Simulation summary

BST 50/50 (BaSrTi2O6) (No. 123)
functional: RPBE
mean atomic volume: 12.9 Å³ per atom

MgZn (No. 221), at a pressure of 5 GPa
functional: LDA
mean atomic volume: 15.3 Å³ per atom